Calculated properties

We ran r²SCAN+rVV10 on a surface Al atom (bonded to 7 Al, and to Cl and Hf of the adsorbate; 0.3 Å above the adsorbate-free surface's top heavy atom) beside intact adsorbed HfCl4 on clean (111) surface of aluminum (adsorbed at an areal density of 0.91/nm²) and found that its length of the shortest aluminum–aluminum bond is 2.82 Å, its longest Al–Al bond is 3.02 Å, its length of the Al-Cl bond to the adsorbed species is 2.38 Å and its length of the Al-Hf bond to the adsorbed species is 3.23 Å.